{"compound": "anatase TiO2", "space_group": "I41/amd", "system": "Mg on Ti's site next to Y on Ti's site, charge -1", "method": "DFT (r2SCAN)", "remark": "such values missed their lab check, which had only other elements", "initial-state Ti 2p core-level binding energy shift relative to the pristine crystal for an atom 2.9 Å from the defect center [eV]": -0.71, "ΔEB(Ti 2p) relative to the perfect crystal (initial state, mean of 2 atoms 3.4 Å from the defect centre) [eV]": -0.28}